We ran Boltzmann transport at a constant relaxation time (r2SCAN's bands fitted to HSE06's, with spin-orbit coupling) on La₂GeS in I4₁/amd (temperature: 300, bands: hse06) and found that its S (undoped, T = 300 K) is -4 uV/K.
We ran Boltzmann transport at a constant relaxation time (r2SCAN's bands fitted to HSE06's, with spin-orbit coupling) on CdHgTeSe in R3m (temperature: 300, bands: hse06) and found that its S (undoped, T = 300 K) is -67 uV/K.